We ran rev-vdW-DF2 on CFCOH adsorbed on the Cu (111) facet and found that its d_min(C–Cu), adsorbate C to surface Cu is 2.02 angstrom, its intramolecular O–H bond length of the adsorbed species is 0.98 angstrom, its intramolecular O–C bond length of the adsorbed species is 1.36 angstrom, its d_C–C of the adsorbed species is 1.40 angstrom and its intramolecular C–F bond length of the adsorbed species is 1.40 angstrom.